{"compound": "tetragonal AgGaS2 (110)", "system": "4.1 Å slab", "method": "PBE", "ionization energy [eV]": 6.33}
{"compound": "tetragonal HgMg4Te5 (100)", "space_group": "#82", "system": "20.4 Å slab", "method": "PBEsol", "ionization energy [eV]": 5.55}
{"compound": "Sn2ZrPtS4Se4", "system": "neutral Sn-on-Se antisite (next to 1 Pt and 2 Sn) in a sheet, 36-atom cell", "method": "HSE06", "remark": "doubtful", "ionization energy [eV]": 6.11}
{"compound": "wurtzite BeO (11-20)", "system": "10.8 Å slab", "method": "PBE0@PBE", "ionization energy [eV]": 9.05}